LDA run on B2NAs (P-6m2), at the lattice parameters of B2NP finished: density of states within about 0.2 eV of the Fermi level = 0.009 states/eV per atom
LDA run on Au3Ag2Sn (C2/m), +1.2% biaxial strain in the (001) plane finished: density of states within about 0.2 eV of the Fermi level = 0.247 states/eV per atom, mean in-plane stress, positive in tension = 2.542 GPa